1. GeO2 on Ge(001), Ge atom (bonded to 1 H at 1.51 Å and 3 O at 1.73 to 1.77 Å; 3.7 Å into the amorphous GeO2 from the interface) in a stack: hybrid DFT (HSE06) (remark: one small model of the interface) IAO-derived net atomic charge q(Ge) in the ground state 1.39 e